Calculated properties

monoclinic Rb₂TcBr₂I₄ [C2/m], (001) surface, 18.9 Å slab by DFT-r2SCAN => DOS within ~0.2 eV of E_F 1.372 states/eV per atom
NiAgCu2 [R-3m] by DFT-r2SCAN => DOS within ~0.2 eV of E_F 0.531 states/eV per atom, avg. Fermi velocity v_F 5.530 10⁵ m/s, Hill shear modulus 52.47 GPa, E_VRH 141.2 GPa, elastic stiffness constant C11 247.9 GPa, elastic stiffness constant C12 117.5 GPa
tetragonal LaPd₅Ag₂ [I4/mmm], (100) surface, 10.4 Å slab by DFT-r2SCAN (remark: doubtful) => DOS within ~0.2 eV of E_F 0.281 states/eV per atom
Ti3Ru2Au [P4/mmm] by DFT-PBEsol => DOS within ~0.2 eV of E_F 0.786 states/eV per atom